Simulation summary

crystal & symmetry & theory & formation energy referenced to the Pmn21 phases of Au$_{2}$CdSiSe$_{4}$ and Au$_{2}$ZnSiSe$_{4}$ [meV atom⁻¹] \\
\hline
ordered Au$_{2}$Zn$_{0.5}$Cd$_{0.5}$SiSe$_{4}$ & Pm & HSE06 & 1.686 \\